* MgO in Fm-3m, Sc on Mg's site next to a vacancy of O, charge 0, spin 1/2, about C2v symmetry, nucleus: Mg with 5 O at 2.07 to 2.13 Å, 2.94 Å from the atom with the most spin, mean of 2 alike: r2SCAN on HSE06 geometries (remark: the isotropic part lacks core polarization) isotropic ²⁵Mg hyperfine coupling a 3.42 MHz, axial ²⁵Mg hyperfine coupling b (A∥ = a + 2b) 0.28 MHz